Calculated properties

- Sc18CO6N11 (#25): r2SCAN meta-GGA difference in reflectivity between polarization directions at a wavelength of 555 nm 1 points
- Ti8O5N3F8 (#123), wavelength: 555, thickness: 200: GGA-PBEsol difference in reflectivity between polarization directions at a wavelength of 555 nm 7 points